At the r2SCAN+rVV10 level, triclinic C₁₅H₁₃N₃ in P-1, #2 shows a C 2p orbital occupancy per atom of 2.8, a C 2p-band center vs. VBM (occupied states) of -4.96 eV, a H 1s orbital occupancy per atom of 0.7, a H 1s-band center vs. VBM (occupied states) of -5.71 eV, a N 2p orbital occupancy per atom of 3.6 and a N 2p-band center vs. VBM (occupied states) of -4.43 eV. At the DFT-r2SCAN level, orthorhombic Sr₂Cu₅Al₅ in Pmmm, #47 shows an unscreened free-carrier plasma energy ħω_p of 5.15 eV, a lowest principal unscreened plasma frequency of 4.72 eV, a lowest plasmon energy of 13.38 eV, a localised surface plasmon Q factor (−ε1/ε2) for 633 nm light of 0.22, an αs (opaque sample) of 35 % and a luminous transmittance T_lum for a 10 nm thin film of 24 %.